Ca2ZnO3 in Immm, holes
functional: r2SCAN+SOC
Seebeck coefficient at 600 K (doping 1e+18 per cm³): 844 μV/K
Seebeck coefficient at 600 K (doping 1e+19 per cm³): 646 μV/K
Seebeck coefficient at 600 K (doping 1e+20 per cm³): 447 μV/K
Seebeck coefficient at 600 K (doping 1e+21 per cm³): 250 μV/K

barium copper fluoride (BaCuF4) in Cmc2_1
functional: r2SCAN and HSE06
remark: signs depend on the cell's orientation
piezoelectric strain coefficient (d15): 1.0 pC/N
piezoelectric strain coefficient (d24): 22.8 pC/N
piezoelectric strain coefficient (d31): 2.4 pC/N
piezoelectric strain coefficient (d32): 1.7 pC/N
piezoelectric strain coefficient (d33): -6.9 pC/N

Zr-V-Ru compound Zr2V3Ru in P6_3/mmc
functional: r2SCAN
highest mode slope: 3.3 cm-1/GPa
highest mode Gruneisen parameter: 1.65
bulk modulus: 161 GPa

Mg2TeS in I-42d, at 300 K
functional: r2SCAN+rVV10
frequency below which heat is carried in 100 nm grains (50%): 50 cm-1
frequency below which heat is carried in 100 nm grains (90%): 144 cm-1

Ba2Ca2Sb2S in I4/mmm, holes
functional: r2SCAN+SOC
remark: The undoped crystal's own electrons and holes change the coefficient by 10 μV/K or more up to 10¹⁹ per cm³ at 900 K, and the second set's often at heavier doping and lower temperature too. Those values hang on the gap, and on giving electrons and holes the same relaxation time. r2SCAN usually makes a gap too narrow. HSE06 gives these bands a gap of 0.88 eV
highest power factor over relaxation time (300 K): 6.4 ×10¹⁰ W/(m K² s)
highest power factor over relaxation time (600 K): 14 ×10¹⁰ W/(m K² s)
highest power factor over relaxation time (900 K): 20 ×10¹⁰ W/(m K² s)

perovskite NaCoF3
functional: r2SCAN+U
energy above hull: 0.0 meV/atom
density: 3.94 g/cm³

Ag2CuPO4 in P1, mobile electrons
functional: HSE06+SOC
Seebeck coefficient at 600 K (doping 1e+18 per cm³): -551 μV/K
Seebeck coefficient at 600 K (doping 1e+19 per cm³): -354 μV/K
Seebeck coefficient at 600 K (doping 1e+20 per cm³): -168 μV/K
Seebeck coefficient at 600 K (doping 1e+21 per cm³): -44 μV/K

Sr2GeTe2S2 in P2_1/m
functional: HSE06+SOC
undoped conductivity over relaxation time (600 K): 0.00027 ×10¹⁸ per Ω m s
undoped conductivity over relaxation time (900 K): 0.012 ×10¹⁸ per Ω m s